First-principles data

compound & system & method & remark & result \\
\hline
a-SiO₂-coated a-InGaZnO₄ (model structure 2) & O vacancy with added Cl (charge +1; 6.4 Å into the amorphous InGaZnO4 from the interface; nearest its centre are Cl at 0.0 Å, Ga at 2.3 Å and Ga at 2.5 Å) in a stack & PBEsol on HSE06 geometries & atoms' shifts narrowly missed their lab check; one small model of the interface; includes a wider rearrangement of the stack & initial-state Ga 2p binding-energy shift caused by the defect (one atom 3.0 Å from the defect's centre) 0.64 eV; initial-state O 1s binding-energy shift caused by the defect (one atom 3.2 Å from the defect's centre, the 3rd highest in value of 3 sorts there) -0.32 eV; initial-state O 1s binding-energy shift caused by the defect (one atom 3.2 Å from the defect's centre, the 2nd highest in value of 3 sorts there) 0.22 eV; initial-state O 1s binding-energy shift caused by the defect (one atom 3.2 Å from the defect's centre, the highest in value of 3 sorts there) 1.11 eV; initial-state O 1s binding-energy shift caused by the defect (one atom 3.3 Å from the defect's centre) 0.43 eV; initial-state O 1s binding-energy shift caused by the defect (one atom 3.4 Å from the defect's centre, the lower in value of 2 sorts there) 0.09 eV \\
Al₀.₂₅Ga₀.₇₅N/GaN(0001) with the Al₀.₂₅Ga₀.₇₅N coherently strained to the substrate & N vacancy (charge +1; 3.6 Å into the GaN from the interface at the N face (000-1) of GaN; nearest its centre are Ga at 2.0 Å, Ga at 2.0 Å and Ga at 2.0 Å) in a stack & PBEsol on HSE06 geometries & atoms' shifts narrowly missed their lab check; one small model of the interface; the alloy is an ordered stand-in & initial-state Ga 2p binding-energy shift caused by the defect (mean over 3 atoms 2.0 Å from the defect's centre, the lower in value of 2 sorts there) 0.91 eV; initial-state Ga 2p binding-energy shift caused by the defect (one atom 2.0 Å from the defect's centre, the higher in value of 2 sorts there) 0.99 eV; initial-state N 1s binding-energy shift caused by the defect (mean over 9 atoms 3.2 Å from the defect's centre, the lower in value of 2 sorts there) 0.45 eV; initial-state N 1s binding-energy shift caused by the defect (mean over 3 atoms 3.2 Å from the defect's centre, the higher in value of 2 sorts there) 0.52 eV; initial-state Ga 2p binding-energy shift caused by the defect (one atom 3.2 Å from the defect's centre) 0.33 eV \\
SiO₂ on polar-face GaN & Ga dangling bond (backed by three N) with added Cl (charge 0; 0.1 Å into the amorphous SiO2 from the interface at the Ga face (0001) of GaN; nearest its centre are Cl at 1.2 Å, Ga at 1.2 Å and N at 2.1 Å) in a stack & PBEsol on HSE06 geometries & atoms' shifts narrowly missed their lab check; one small model of the interface & initial-state Ga 2p binding-energy shift caused by the defect (one atom 3.8 Å from the defect's centre) 0.14 eV; initial-state O 1s binding-energy shift caused by the defect (one atom 3.9 Å from the defect's centre) -0.26 eV; initial-state Ga 2p binding-energy shift caused by the defect (one atom 3.9 Å from the defect's centre, the lower in value of 2 sorts there) 0.04 eV; initial-state Ga 2p binding-energy shift caused by the defect (one atom 3.9 Å from the defect's centre, the higher in value of 2 sorts there) 0.10 eV; initial-state N 1s binding-energy shift caused by the defect (one atom 4.2 Å from the defect's centre) 0.15 eV; initial-state Ga 2p binding-energy shift caused by the defect (one atom 4.3 Å from the defect's centre) 0.27 eV \\
Al₂SiO₅ film on the GaN(0001) substrate & Ga dangling bond (backed by three N) with Ge in place of the Ga (charge +2; 1.3 Å into the GaN from the interface at the Ga face (0001) of GaN; nearest its centre are Ge at 0.0 Å, N at 1.8 Å and N at 1.8 Å) in a stack & PBEsol on HSE06 geometries & atoms' shifts narrowly missed their lab check; one small model of the interface & initial-state Ga 2p binding-energy shift caused by the defect (one atom 3.0 Å from the defect's centre, the highest in value of 3 sorts there) 1.25 eV; initial-state Ga 2p binding-energy shift caused by the defect (mean over 3 atoms 3.2 Å from the defect's centre) 0.95 eV; initial-state Ga 2p binding-energy shift caused by the defect (mean over 3 atoms 3.3 Å from the defect's centre) 0.91 eV; initial-state O 1s binding-energy shift caused by the defect (one atom 3.4 Å from the defect's centre) 1.06 eV; initial-state N 1s binding-energy shift caused by the defect (mean over 2 atoms 3.7 Å from the defect's centre) 0.76 eV \\